Computed values

Compound; Symmetry; System; Functional; Remark; Result
CsB2C6; Amm2; -0.8% uniaxial strain along [010]; WC; doubtful: the k-mesh, or the interpolation on it, may be too coarse; electronic density of states near the Fermi level (within about 0.2 eV) 0.225 states/eV per atom
Cd1 Te2 Zn1; P3m1; -; optB88-vdW; -; atomic volume 33.0 Å³/atom